DFT results

- bare Ir(111), surface Ir atom (bonded to 9 Ir, and to Al of the adsorbate; level with the adsorbate-free surface's top heavy atom) beside intact adsorbed AlEt3, coverage 0.98 per nm²: r2SCAN on r2SCAN+rVV10 geometries (remark: partly dissociated, with a bond stretched by over 18%) Bader atomic charge q(Ir) in the electronic ground state -0.50 e, atoms-in-molecules (AIM) charge on Ir with the core vacancy present and its charge counted -0.60 e